Computed values

- Mo3SSe3Te2 in Cm, #8: HSE06 (remark: doubtful: it includes the strain energy of another functional's geometry) alloy formation enthalpy from the Cm parent compounds MoSSe and MoTeSe 1.313 meV per atom